DFT results

Within r2SCAN meta-GGA, La2Cu2SbP (space group P-6m2) is found to have a ρ0 × λ (∥ c) of 31.09 10⁻¹⁶ Ω m².
Within r2SCAN meta-GGA, the Ti-Au compound Ti3Au (space group I4/mmm) (on the lattice of Ti3Cu) is found to have a ρ0 × λ (∥ c) of 13.45 10⁻¹⁶ Ω m².
Within GGA-PBEsol, HfZr3Zn2 (space group P4mm) is found to have a ρ0 × λ (∥ c) of 16.54 10⁻¹⁶ Ω m².
the lanthanum copper gallium germanide LaCu2GaGe (space group I4mm) (on the lattice of LaRh2GaGe) was studied in r2SCAN meta-GGA, where its ρ0 × λ (∥ c) equals 11.57 10⁻¹⁶ Ω m².
the calcium titanium boride CaTiB4 (space group P6/mmm) was studied in r2SCAN meta-GGA, where its ρ0 × λ (∥ c) equals 18.74 10⁻¹⁶ Ω m².
Within r2SCAN meta-GGA, the potassium aluminum oxide KAlO3 (space group P4mm) is found to have a ρ0 × λ (∥ c) of 186.3 10⁻¹⁶ Ω m².
Zn2Ga (space group P-3m1) was studied in GGA-PBEsol, where its ρ0 × λ (∥ c) equals 8.735 10⁻¹⁶ Ω m².
Within GGA-PBEsol, the Sr-Pd-Sn compound SrPd2Sn2 (space group I4/mmm) is found to have a ρ0 × λ (∥ c) of 12.76 10⁻¹⁶ Ω m².
Within GGA-PBEsol, the Ag-Al compound AgAl (space group I41/amd) (on the lattice of AgIn) is found to have a ρ0 × λ (∥ c) of 9.079 10⁻¹⁶ Ω m².
Within r2SCAN meta-GGA, CaCd2GeSi (space group I4mm) (on the lattice of CaAg2GeSi) is found to have a ρ0 × λ (∥ c) of 14.29 10⁻¹⁶ Ω m².
Within r2SCAN meta-GGA, BaAgCuZn (space group R3m) is found to have a ρ0 × λ (∥ c) of 30.25 10⁻¹⁶ Ω m².
BaYCa2Pt (space group P4/mmm) was studied in GGA-PBEsol, where its ρ0 × λ (∥ c) equals 21.78 10⁻¹⁶ Ω m², its polycrystalline Poisson's ratio ν (Hill average) equals 0.289, its polycrystalline longitudinal sound velocity equals 3.518 km/s, its polycrystalline shear wave velocity equals 1.916 km/s and its Debye temperature derived from elastic moduli equals 193.4 K.
Within GGA-PBEsol, CaAu2Ag2 (space group I4/mmm) is found to have a ρ0 × λ (∥ c) of 8.084 10⁻¹⁶ Ω m².
Within r2SCAN meta-GGA, the yttrium aluminum nitride Y3AlN (space group Pm-3m) (-0.8% biaxial strain in the (111) plane) is found to have a ρ0 × λ (∥ c) of 22.19 10⁻¹⁶ Ω m², a strain energy of 1.822 meV/atom and a mean in-plane normal stress in the tension-positive convention of -1.719 GPa.
Within r2SCAN meta-GGA, the tungsten molybdenum silicide WMoSi4 (space group P4/mmm) is found to have a ρ0 × λ (∥ c) of 48.40 10⁻¹⁶ Ω m².
the titanium oxide Ti2O (space group P42/mnm) was studied in r2SCAN meta-GGA, where its ρ0 × λ (∥ c) equals 11.30 10⁻¹⁶ Ω m².
Within r2SCAN meta-GGA, the barium iridium telluride BaIrTe (space group P-6m2) is found to have a ρ0 × λ (∥ c) of 76.30 10⁻¹⁶ Ω m².
Within r2SCAN meta-GGA, the magnesium yttrium silver silicide MgYAg2Si2 (space group P-3m1) is found to have a ρ0 × λ (∥ c) of 12.33 10⁻¹⁶ Ω m².
Within r2SCAN meta-GGA, the lanthanum magnesium platinum germanide LaMgPtGe2 (space group I-4m2) is found to have a ρ0 × λ (∥ c) of 23.09 10⁻¹⁶ Ω m².
Within GGA-PBEsol, the Ag-Cu-Al compound AgCuAl4 (space group P3m1) is found to have a ρ0 × λ (∥ c) of 9.049 10⁻¹⁶ Ω m², a polycrystalline Poisson's ratio ν (Hill average) of 0.302, a polycrystalline longitudinal sound velocity of 5.623 km/s, a polycrystalline shear wave velocity of 2.995 km/s and a Debye temperature derived from elastic moduli of 400.7 K.
Zr3N2 (space group R3m) was studied in GGA-PBEsol, where its ρ0 × λ (∥ c) equals 14.30 10⁻¹⁶ Ω m².
Within r2SCAN meta-GGA, the barium lanthanum gallium germanide BaLaGa2Ge2 (space group P-3m1) is found to have a ρ0 × λ (∥ c) of 23.09 10⁻¹⁶ Ω m².
Within GGA-PBEsol, SrPt2ZnGa (space group I-4m2) is found to have a ρ0 × λ (∥ c) of 14.57 10⁻¹⁶ Ω m².
the copper silicide Cu2Si (space group P4/nmm) was studied in GGA-PBEsol, where its ρ0 × λ (∥ c) equals 8.929 10⁻¹⁶ Ω m².